Formula, Space group, System, Method, Remark, Result, experimental value
trigonal CoAu₂AgIn, #156, -, r2SCAN, -, volume 18.9 Å^3/atom, -
orthorhombic RbAgZnS₂, #67, "neutral Zn vacancy, 40 atoms per supercell, pure elements as reference", optB88-vdW, doubtful: it includes the strain energy of another functional's geometry, formation enthalpy 3.40 eV, -
tetragonal YScAg₄, #123, -, PET-OMAD-S (machine-learned potential), -, lowest optical-branch frequency at the BZ center (negative for an imaginary mode) 83.29 cm⁻¹, -
anti-PbCl2-type dirubidium telluride, -, "(010)-oriented surface, film 11.0 angstroms in thickness", r²SCAN+D3(BJ)-ATM, -, EA 1.34 eV, Rb2Te (phase not stated): electron affinity = 0.5 eV
monoclinic ScCu₄In₃O₈, #10, "neutral In vacancy (site 2 of 3), 32 atoms/cell", revPBE0, doubtful, theoretical widest gap in the density of states around E_F 0.755 eV; theoretical electronic gap between occupied and empty levels 0.000 eV, -
W3B, Cmcm, "neutral H interstitial, 24-atom cell", BEEF-vdW, -, electronic density of states near the Fermi level (within about 0.4 eV) 0.497 states/eV per atom, -
double perovskite dicesium sodium yttrium hexachloride, -, "neutral Cl vacancy, 30 atoms per supercell, pure elements as reference", LDA, doubtful: it includes the strain energy of another functional's geometry, formation enthalpy 4.91 eV, -
Mo10B4AsP, I422, -, r²SCAN+SOC, -, electronic density of states near the Fermi level (within about 0.4 eV) 0.633 states/eV per atom; excess enthalpy over a mechanical mixture of I4/mcm Mo₅B₂P and I4/mcm Mo₅B₂As 1.227 meV atom⁻¹, -
orthorhombic Pd₃Ag₂Sn, #65, "(010)-oriented surface, film 18.4 angstroms in thickness", PBEsol, -, electronic density of states near the Fermi level (within about 0.2 eV) 0.251 states/eV per atom, -
tetragonal tantalum diboride (TaB₂), #141, "(110)-oriented surface, film 11.2 angstroms in thickness", HSE06, -, theoretical energy band gap 0.00 eV, "bulk TaB2 (phase not stated): band gap = 0 eV (metallic, no gap)"
monoclinic ordered Ga₀.₄Al₀.₆P, #8, -, r2SCAN, -, unit-cell parameter a 12.81 Å; unit-cell edge length b 3.866 Å; c-axis length 9.461 Å; ρ 3.056 g cm⁻³; mean nearest-neighbour distance 2.365 Å; conventional unit-cell parameter β 119.5 deg, -
monoclinic Hf₂FeSi₂, #12, "neutral He interstitial defect, 30 atoms per supercell, pure elements as reference", r2SCAN, -, formation enthalpy 3.03 eV, -
rhombohedral K₃AuSe₂, #167, "neutral K vacancy, 24 atoms per supercell, pure elements as reference", r2SCAN, -, formation enthalpy 3.18 eV, -
Mg4IrCu, P4/mmm, "(110) surface, 9.1 Å film", r2SCAN, -, E_surf 1.31 J m-2, -
monoclinic HfTe₂Cl₂, #12, -, r²SCAN+D3(BJ), -, optical reflectivity at a wavelength of 589 nm 29.14 %; n at 589 nm 2.289; extinction coefficient κ (λ = 589 nm) 1.450; n at 193 nm 1.901; extinction coefficient κ (λ = 193 nm) 1.207, -
orthorhombic Ta₃NbO₈F₄, #25, -, r2SCAN, -, E_f -3.23 eV/atom, -
monoclinic Ba₂Ca₂Cd₂AsPBi₂, #8, -, HSE06, -, theoretical energy band gap 0.85 eV, -
rhombohedral Ti₄Co₃, #148, "neutral Ti vacancy (next to 6 Co and 2 Ti), 28 atoms/cell", PBEsol, -, electronic density of states near the Fermi level (within about 0.4 eV) 1.163 states/eV per atom; net μ_spin per cell 0.000 μB; highest spin moment of any atom 0.000 μB, -
tetragonal SrCaMnO₄, #107, "neutral Ca on the Mn site, 28 atoms/cell", PBEsol+DMFT, -, largest local d moment surviving at long times in the paramagnet 2.887 μB; largest instantaneous d-electron local moment 3.109 μB, -
Hf3ZrS2Se6, Cm, "neutral S vacancy (next to 2 Hf and 1 Zr), 36-atom cell, from the pure elements", HSE06+D3(BJ), doubtful: it includes the strain energy of another functional's geometry, formation enthalpy 4.57 eV, -
AgCoCl₃, -, "neutral Co vacancy in a sheet, 20 atoms/cell", PBEsol, not the ground state; doubtful, work function Φ 6.04 eV, -
trigonal InAl₅N₆, #156, "C atom occupying a N lattice site (site 2 of 6), 5.56% C doping", PBEsol, "doubtful: the moment doesn't fit the electron count, so bands are partly filled on this k-mesh", theoretical widest gap in the density of states around E_F 1.829 eV; theoretical electronic gap between occupied and empty levels 0.000 eV, -
trigonal KFeMo₂O₈, #164, -, HSE06, -, volume 17.0 Å^3/atom, -
RbCuF3, -, "(100) film, about 12 Å thick, with H for the outermost F", HSEsol, -, net magnetization 0.20 μ_B/atom, -
Zr4VMo5Ir2, Amm2, -, r2SCAN, -, mean Mo–neighbor distance (6 nearest neighbors) 2.647 Å, -
orthorhombic FeCo₃Pd₃, #44, "(010)-oriented surface, film 3.5 angstroms in thickness", PBEsol, -, work function Φ 4.83 eV, -
trigonal Cd₆SeTe₅, #156, "neutral Cd vacancy (site 2 of 6), 36 atoms/cell", PBEsol, doubtful, net μ_spin per cell 0.432 μB; highest spin moment of any atom 0.045 μB, -
Ba2Ti5O9, P4/mmm, "La substituting for Ba, 1 in 4", r²SCAN+SOC, -, electronic density of states near the Fermi level (within about 0.4 eV) 0.313 states/eV per atom, -
orthorhombic MoIrAl, #74, "(100)-oriented surface, film 13.7 angstroms in thickness", r²SCAN+SOC, -, E_surf 1.88 J m-2, -
L13 Pt₃Cu, -, "neutral Cu on the Pt site (next to 4 Cu and 8 Pt), 32 atoms/cell", r2SCAN, -, electronic density of states near the Fermi level (within about 0.4 eV) 0.869 states/eV per atom, -
monoclinic HfWS₄, #4, "(100)-oriented surface, film 16.9 angstroms in thickness", LDA, -, work function Φ 5.08 eV, -
Zr2WMoS8, Pmm2, "neutral F interstitial, 24-atom cell", r²SCAN+D3(BJ), "doubtful: the cell, or its vacuum, may be too small for this result", electronic density of states near the Fermi level (within about 0.4 eV) 0.490 states/eV per atom, -